formula  space group  functional  volume [Å³/atom]
Pd3Pt5Au4  Pmmm  r²SCAN  15.9
PdPtAg2  R-3m  r²SCAN  16.0
Mg2HfTi2CN4  R3m  r²SCAN  10.4
Al<sub>2</sub>Rh<sub>3</sub>Ti  P4/nmm  r2SCAN-L  13.9
Ag<sub>42</sub>Rb<sub>5</sub>  P4/mmm  r2SCAN+rVV10  22.6
Mn3MoO6  R-3  r2SCAN+U  11.8
RuAc<sub>5</sub>S<sub>4</sub>  C2/m  r²SCAN  29.3
LiBe2BO4  Pmn21  HSE  7.0